DFT results

| Formula | Symmetry | Case | experiment | Theory | Remark | Electron affinity [eV] |
|---|---|---|---|---|---|---|
| GaAlNP | P3m1 | (11-20) surface, 3.5 Å film | - | DFT (LDA) | - | 3.44 |
| trigonal In2NP | P3m1, No. 156 | (11-20) surface plane, 7.8 Å film | - | hybrid DFT (HSE06) | - | 4.44 |
| monoclinic ordered W0.5Mo0.5O3 | Pm, No. 6 | ultrathin sheet, 1 layer | - | DFT (r2SCAN) | doubtful | 7.61 |
| B1 KCl | - | (001) surface plane, 9.4 Å film | KCl (Fm-3m): electron affinity = 0.38 eV (single crystal, additively coloured crystal with K colloids, 300-450 C, assuming metal work function 2.2 eV, electronic conductivity temperature dependence) | DFT (PBEsol) | - | 1.21 |
| orthorhombic Ge2N2O | Imm2, No. 44 | (110) surface plane, 11.8 Å film | - | PBE+rVV10L | - | 5.18 |
| ZnTe | - | (110)-oriented film, about 9 Å thick, with Se for the outermost Te | - | HSE06@PBE | - | 3.87 |
| tetragonal TiS2 | I-42d, No. 122 | (110) surface plane, 9.5 Å film | - | DFT (PBEsol) | - | 5.29 |
| 1T-SnSe2 | P-3m1, No. 164 | ultrathin sheet, 1 layer | SnSe2 (P-3m1): electron affinity = 5.18 eV (n-type) | hybrid DFT (HSE06) | - | 5.08 |
| orthorhombic ReVS3Te | Pmn2_1, No. 31 | ultrathin sheet, 2 layers | - | PBE+rVV10L | doubtful | 3.83 |
| monoclinic HfO2 | - | (010) surface plane, 7.8 Å film | HfO2 (phase not stated): electron affinity = 2.5 eV | DFT (PBE) | - | 1.91 |
| Ge2PBr | - | I_Br defect in a sheet, 1 in 8 | - | DFT (r2SCAN) | doubtful | 4.25 |
| InI | - | ultrathin sheet | - | hybrid DFT (HSE06) | - | 2.49 |